DFT results

r²SCAN predicts that the (1 1 4) surface plane of Sr<sub>2</sub>Pd<sub>7</sub>ZnP<sub>3</sub> (#119) has a workfunction of 3.86 eV.
r²SCAN gives the (1 0 1) surface plane of Tb<sub>2</sub>Ir<sub>2</sub>Be (#15) a workfunction of 3.63 eV.
r²SCAN predicts that the (001) surface of Pt3Sn2 (Pnma) has a workfunction of 4.87 eV.
r²SCAN predicts that the (10-10) surface of Au2InGa2 (P63/mmc) has a workfunction of 4.13 eV.
r²SCAN predicts that the (2 1 1) surface plane of Cr<sub>2</sub>Ru (#227) has a workfunction of 3.98 eV.
r2SCAN+rVV10 gives the (1 0 2) surface plane of Ba<sub>4</sub>Pt (#10) a workfunction of 2.39 eV.
r²SCAN predicts that the (1 1 1) surface plane of ZrNiBC (#129) (without spin polarization) has a workfunction of 4.13 eV.
r²SCAN predicts that the (1 1 1) surface plane of Y<sub>3</sub>ReC<sub>3</sub> (#63) has a workfunction of 3.09 eV.
r²SCAN predicts that the (100) surface of Sc6IrAg5 (Cmmm) has a workfunction of 3.57 eV.
r²SCAN gives the (0 1 1) surface plane of Hf<sub>2</sub>Ni<sub>6</sub>Pt (#12) (without spin polarization) a workfunction of 4.29 eV.
r²SCAN predicts that the (10-1) surface of CoSn2 (C2/m) has a workfunction of 4.35 eV.
r²SCAN predicts that the (1 1 -2) surface plane of Ni<sub>7</sub>Si<sub>3</sub> (#12) (without spin polarization) has a workfunction of 4.98 eV.
r²SCAN predicts that the (0 1 7) surface plane of Ba<sub>3</sub>Pt<sub>4</sub>Bi<sub>4</sub> (#71) has a workfunction of 3.62 eV.
r²SCAN gives the (010) surface of Hf3GaC (Cmcm) a workfunction of 4.88 eV.
r²SCAN gives the (11-1) surface of Ba3O2Br (P21/m) a workfunction of 1.97 eV.
r2SCAN+rVV10 gives the (11-20) surface plane of Hf<sub>2</sub>TaMn<sub>3</sub> (#194) a workfunction of 4.12 eV.
r2SCAN+rVV10 predicts that the (110) surface of YPtBi (F-43m) has a workfunction of 3.62 eV.
r²SCAN predicts that the (1 1 1) surface plane of RuCuAl<sub>2</sub> (#123) has a workfunction of 4.89 eV.
r²SCAN gives the (0 1 2) surface plane of Ti<sub>3</sub>Nb<sub>2</sub>Mo (#11) a workfunction of 4.20 eV.
r²SCAN gives the (113) surface of Ni6InSi (P4/mmm) a workfunction of 4.64 eV.
r²SCAN predicts that the (11-20) surface plane of Zr<sub>5</sub>AlSb<sub>3</sub> (#193) has a workfunction of 3.74 eV.
r²SCAN gives the (1 1 -2) surface plane of Pd<sub>13</sub>Ga<sub>5</sub> (#12) a workfunction of 4.82 eV.
r2SCAN+rVV10 gives the (0001) surface of RbPdCd3 (R-3m) a workfunction of 2.49 eV.
r²SCAN predicts that the (2 1 1) surface plane of V<sub>6</sub>NiSi (#200) has a workfunction of 4.09 eV.
r²SCAN predicts that the (01-18) surface of ScTiN2 (R-3m) has a workfunction of 2.50 eV.
r2SCAN+rVV10 gives the (1 1 3) surface plane of NbW (#65) a workfunction of 4.05 eV.
r²SCAN gives the (01-1) surface of Tc3Mn4Ga2 (P-1) a workfunction of 3.69 eV.
r²SCAN predicts that the (100) surface of MgCuSn (F-43m) has a workfunction of 4.07 eV.
r²SCAN gives the (0 1 0) surface plane of LaRhIn<sub>2</sub> (#63) a workfunction of 3.12 eV.
r²SCAN predicts that the (11-20) surface plane of Ni<sub>5</sub>Al<sub>6</sub> (#164) (without spin polarization) has a workfunction of 4.79 eV.
r²SCAN gives the (0 2 1) surface plane of WNi<sub>3</sub> (#59) (without spin polarization) a workfunction of 4.99 eV.
r²SCAN gives the (30-31) surface plane of ThNi<sub>5</sub> (#191) a workfunction of 3.95 eV.